Simulation summary

Formula, Symmetry, System, Method, Theoretical band gap Eg [eV]
Sr₂NiCu, "P6₃/mmc, No. 194", "(101̄0) facet, 10.8 Å film", HSEsol, 0.0
Ga₄BP₄Sb, -, "(112̄0)-oriented slab, about 8 Å thick (on the ordered crystal's own axes)", HSE06, 0.9
Li₂H₆PtO₆, "P3̄, No. 147", -, HSEsol, 4.5
Ir4P5N3, P1, -, N12, 0.2